compound; space group; case; theory; remark; result
AlN (wurtzite), Zn content 4.17% and Sn content 4.17% of cation sites; -; stress-free, one quasi-random Al44Zn2Sn2N48 cell; r²SCAN+rVV10; -; "effective coordination number of Al 4.0; mean bond length of aluminum atoms 1.891 Å; effective coordination number of Zn 4.0; mean bond length of zinc atoms 2.024 Å; effective coordination number of Sn 4.0; mean bond length of tin atoms 2.038 Å"
zincblende indium arsenide; -; Fe_{In}, neutral, 5 unpaired electrons; PBEsol (partly with r²SCAN force constants) + T-matrix and Boltzmann transport; "the same calculation in r2SCAN missed its lab check; leaves out scattering by the defect's spin or reorientation; the host's gap nearly or wholly closes in this functional"; "threshold defect concentration (10% decrease in lattice thermal conductivity κ_lat, 300 K) 2.6e+19 cm⁻³; threshold defect concentration (50% decrease in lattice thermal conductivity κ_lat, 300 K) 4.3e+20 cm⁻³"
isolated neutral H–I atom pair; -; lowest electronic state found, classical scattering by the repulsive part of the potential, I striking H at rest, by laboratory energy; scalar-relativistic r²SCAN; not checked against measurements; "nuclear stopping power per unit atomic number density at 12690 eV 243 eV Å²; nuclear stopping power per unit atomic number density at 38069 eV 339 eV Å²; nuclear stopping power per unit atomic number density at 126897 eV 418 eV Å²; nuclear stopping power per unit atomic number density at 380692 eV 405 eV Å²"
one N atom replacing one O atom in amorphous In-Ga-Zn oxide (In:Ga:Zn atomic ratio 1:4:1); -; at an O site originally bonded to Ga at 1.80 Å, Ga at 1.81 Å, Ga at 2.03 Å, Fermi level at the conduction band minimum, against ½N2 and ½O2; HISS; "a learned potential made the glass; not checked against measurements, and a related check on crystals missed; one site in one model; includes a lasting rearrangement of the glass"; E_form, charge state +1 5.80 eV
CH2C(CH2)O* dissociation to CH2C(CH)O* + H* at the (111) surface of copper; -; -; RPBE//rev-vdW-DF2; -; transition-state energy relative to the adsorbed reactant 1.80 eV
bulk CuCl2; C2/m; etch reaction CuCl2(s) + pyridine(g) → CuCl2(py)(g) (py = pyridine); rev-vdW-DF2//r²SCAN+rVV10; only r2SCAN+rVV10 has a lab check's verdict; net reaction energy per atom removed 0.35 eV
short-circuited Pt/PbTiO3/Pt heterostructure (tetragonal P4mm film, all layers (001)-oriented); -; 17 cation planes thick, ending in PbO, fcc Pt strained to fit the film, abrupt single-domain model, with Sr in place of all the outermost cations at its top interface, polarized toward the top interface; r²SCAN+rVV10; "the same calculation in HSE06 missed its lab check; carriers spilled into the film in r2SCAN+rVV10, so barriers and fields reflect a pinned band edge, not the interface"; "conduction-band offset from the electrode Fermi level (P away from the interface) 1.13 eV; electron Schottky barrier height with polarization pointing toward the interface -0.30 eV; hole injection barrier at the electrode from which the polarization points away 0.85 eV; hole Schottky barrier height with polarization pointing toward the interface 2.29 eV"
NO adsorbed on Ir(211); -; -; RPBE//rev-vdW-DF2; the same calculation in rev-vdW-DF2 missed its lab check; "adsorbate binding energy (negative = attractive) -2.52 eV; formation energy (gas-phase references: NH3, H2O, H2) 1.58 eV"
3C-silicon carbide; F-43m, cubic; vanadium at the Si position, charge +1; GGA-PBEsol; from a small supercell, whose images affect the defect strongly; direction-independent on-site spring constant k of vanadium 27.1 eV/Å²
tungsten at the coincidence-lattice interface between Ru(0001) and the Ta-terminated (0001) face of WC-type TaN; -; one solute atom per 1.01 nm², matched at 16:13 surface cells, rotated by 13.9°, TaN strained by 2.2% and 2.2%; r2SCAN meta-GGA; "not checked against measurements; an idealized interface, with no sites tried inside the TaN"; solute segregation energy to the lowest-energy site from a substitutional site in bulk Ru (negative if bound) -0.12 eV
wurtzite GaN with 16.7% B on the cation sublattice; -; (0001) film at -2% biaxial strain, one quasi-random Ga40B8N48 cell, single domain; r2SCAN meta-GGA; not checked against measurements; "elastic constant C11 447 GPa; elastic constant C12 173 GPa; elastic constant C13 108 GPa; elastic constant C33 441 GPa; elastic constant C44 107 GPa"
C5H8O2 in aqueous solution; -; "singlet, protonated at C; ligand, in any protonation state: acetylacetonate"; ωB97M-V/SMD//B3LYP-D4 with no outer waters; -; "orbital energy of the HOMO -9.901 eV; E_LUMO (possibly a diffuse state) 1.082 eV; implicit solvation energy -44.2 kJ/mol; dipole moment 7.40 D"